DFT results

Q: What does r2SCANh give for a neutral vacant Fe site (Va$_{\mathrm{Fe}}$) in monoclinic KFeSe$_{2}$ (C2/c, no. 15) (supercell of 32 atoms)?
A: The calculated energy gap between occupied and unoccupied states is 0.762 eV, the total magnetic moment per cell is 2 Bohr magnetons and the largest atomic spin magnetic moment is 3.542 Bohr magnetons.

Q: What does HSE06 hybrid DFT give for triclinic In$_{3}$As$_{2}$Sb (P1, no. 1)?
A: The calculated energy gap between occupied and unoccupied states is 0.016 eV.

Task: estimate the DFT-LDA result for CdZn3O4 (P3m1).
Answer: calculated energy gap between occupied and unoccupied states 0.133 eV

Q: What does DFT (PBEsol) give for HfSiSe (Pmmn) (under -1% of biaxial strain in the (100) plane)?
A: The calculated energy gap between occupied and unoccupied states is 0.000 eV.

Task: estimate the LAK result for N incorporated on the O sublattice (N$_{\mathrm{O}}$) (site 3 of 4) in monoclinic ScInSi$_{2}$O$_{7}$ (C2, no. 5) (with 14.3% nitrogen).
Answer: calculated energy gap between occupied and unoccupied states 1.756 eV

Q: What does DFT (PBE) give for orthorhombic CdZnO$_{2}$ (Pmn2$_{1}$, no. 31)?
A: The calculated energy gap between occupied and unoccupied states is 0.132 eV.

Task: estimate the optB88-vdW result for S incorporated on the Sb sublattice (S$_{\mathrm{Sb}}$) (site 2 of 4) in monoclinic In$_{3}$GaSb$_{4}$ (Cm, no. 8) (with 6.25% sulfur).
Answer: calculated energy gap between occupied and unoccupied states 0.000 eV

Task: estimate the DFT (PBEsol) result for Ga substituting for Si (site 2 of 3) in SnSi2Ge3 (Cm) (1 in 12).
Answer: calculated energy gap between occupied and unoccupied states 0.000 eV

Q: What does DFT-LDA give for Ge substituting for Sb in ZnSnSb2 (I-42d) (1 in 16)?
A: The calculated energy gap between occupied and unoccupied states is 0.000 eV.

Q: What does DFT (PBE) give for a neutral As vacancy (site 2 of 3) in Ga4As3Sb (R3m) (32-atom cell)?
A: The calculated energy gap between occupied and unoccupied states is 0.000 eV.

Q: What does rev-vdW-DF2 give for I incorporated on the Se sublattice (I$_{\mathrm{Se}}$) (site 6 of 6) in trigonal WMoSe$_{3}$Te (P3m1, no. 156) (with 16.7% iodine)?
A: The calculated energy gap between occupied and unoccupied states is 0.000 eV.

Task: estimate the r2SCAN+rVV10 result for Bi incorporated on the Se sublattice (Bi$_{\mathrm{Se}}$) in hexagonal InGaSeTe (P$\bar{6}$m2, no. 187) (with 25% bismuth).
Answer: calculated energy gap between occupied and unoccupied states 0.000 eV